Calculated properties

Q: What does r2SCAN+rVV10 on rescaled r2SCAN geometries give for one O atom captured by the Ni monovacancy in NiAl (nickel monoaluminide) (Pm-3m) (O with 4 Al and 1 Ni neighbors) (remark: not checked against measurements)?
A: The binding energy Eb between the vacancy and the O interstitial (zero-point vibrations omitted, positive if binding is favourable) is 1.56 eV and the Eb(O–vacancy) for interstitial O (positive = bound, incl. r²SCAN ZPE) is 1.59 eV.

Task: estimate the r²SCAN result for one O atom captured by the Ti monovacancy in TiSi₂ (titanium disilicide) (Cmcm) (nearest neighbors of O: 3 Si) (remark: not checked against measurements).
Answer: binding energy Eb between the vacancy and the O interstitial (zero-point vibrations omitted, positive if binding is favourable) 1.04 eV and E_bind(O_i–vacancy) incl. ZPE (attraction positive) 1.05 eV

Q: What does r2SCAN+rVV10 on rescaled r2SCAN geometries give for vacancy-trapped oxygen in W (wolfram) (Pm-3n) (lowest-energy W site, O coordinated by 4 W) (remark: not checked against measurements)?
A: The binding energy Eb between the vacancy and the O interstitial (zero-point vibrations omitted, positive if binding is favourable) is 1.77 eV and the Eb(O–vacancy) for interstitial O (positive = bound, incl. r²SCAN ZPE) is 1.81 eV.

Task: estimate the r2SCAN+rVV10 on rescaled r2SCAN geometries result for one O atom captured by the Al monovacancy in Al₃Sc (scandium trialuminide) (Pm-3m) (O with 3 Al and 2 Sc neighbors) (remark: not checked against measurements).
Answer: binding energy Eb between the vacancy and the O interstitial (zero-point vibrations omitted, positive if binding is favourable) 0.38 eV and Eb(O–vacancy) for interstitial O (positive = bound, incl. r²SCAN ZPE) 0.41 eV

Task: estimate the RPBE on rescaled r2SCAN geometries result for O trapped at a vacancy in Hf (P63/mmc) (O next to 5 Hf) (remark: not checked against measurements; a site further from the vacancy may bind it more).
Answer: binding energy Eb between the vacancy and the O interstitial (zero-point vibrations omitted, positive if binding is favourable) 0.14 eV and Eb(O–vacancy) for interstitial O (positive = bound, incl. r²SCAN ZPE) 0.14 eV

Q: What does RPBE on rescaled r2SCAN geometries give for O trapped at a vacancy of Al in RuAl (Pm-3m) (O next to 2 Al and 2 Ru, one Ru atom moved from its own site to a site of Al) (remark: not checked against measurements; the lone vacancy reconstructs, with one Ru atom moved from its own site to a site of Al)?
A: The binding energy Eb between the vacancy and the O interstitial (zero-point vibrations omitted, positive if binding is favourable) is 0.99 eV and the Eb(O–vacancy) for interstitial O (positive = bound, incl. r²SCAN ZPE) is 1.01 eV.

Task: estimate the r2SCAN+rVV10 on rescaled r2SCAN geometries result for O trapped at a vacancy of Al in RhAl (Pm-3m) (O next to 4 Al and 1 Rh, one Rh atom moved from its own site to a site of Al) (remark: not checked against measurements).
Answer: binding energy Eb between the vacancy and the O interstitial (zero-point vibrations omitted, positive if binding is favourable) 0.28 eV and Eb(O–vacancy) for interstitial O (positive = bound, incl. r²SCAN ZPE) 0.29 eV

Task: estimate the r2SCAN+rVV10 on rescaled r2SCAN geometries result for O trapped at a vacancy of Al in CuAl2 (I4/mcm) (O next to 3 Al) (remark: not checked against measurements).
Answer: binding energy Eb between the vacancy and the O interstitial (zero-point vibrations omitted, positive if binding is favourable) 0.28 eV and Eb(O–vacancy) for interstitial O (positive = bound, incl. r²SCAN ZPE) 0.27 eV

Task: estimate the r²SCAN result for one O atom captured by the Al monovacancy in Ni₃Al (trinickel aluminide) (Pm-3m) (O with 4 Ni and 1 Al neighbors) (remark: not checked against measurements; run without spin, though r2SCAN would give the crystal moments).
Answer: binding energy Eb between the vacancy and the O interstitial (zero-point vibrations omitted, positive if binding is favourable) 1.13 eV and E_bind(O_i–vacancy) incl. ZPE (attraction positive) 1.13 eV

Q: What does r2SCAN+rVV10 on rescaled r2SCAN geometries give for vacancy-trapped oxygen in Ir (iridium) (Fm-3m) (nearest neighbors of O: 3 Ir) (remark: not checked against measurements)?
A: The binding energy Eb between the vacancy and the O interstitial (zero-point vibrations omitted, positive if binding is favourable) is 2.11 eV and the Eb(O–vacancy) for interstitial O (positive = bound, incl. r²SCAN ZPE) is 2.14 eV.

Task: estimate the r2SCAN+rVV10 on rescaled r2SCAN geometries result for one O atom captured by the Si monovacancy in Ti₅Si₃ (pentatitanium trisilicide) (P6₃/mcm) (nearest neighbors of O: 3 Ti) (remark: not checked against measurements; a site further from the vacancy may bind it more).
Answer: binding energy Eb between the vacancy and the O interstitial (zero-point vibrations omitted, positive if binding is favourable) -0.79 eV and Eb(O–vacancy) for interstitial O (positive = bound, incl. r²SCAN ZPE) -0.78 eV

Q: What does PBEsol on rescaled r2SCAN geometries give for vacancy-trapped oxygen in Ta (elemental tantalum) (Im-3m) (nearest neighbors of O: 5 Ta) (remark: not checked against measurements)?
A: The binding energy Eb between the vacancy and the O interstitial (zero-point vibrations omitted, positive if binding is favourable) is 1.03 eV and the Eb(O–vacancy) for interstitial O (positive = bound, incl. r²SCAN ZPE) is 1.03 eV.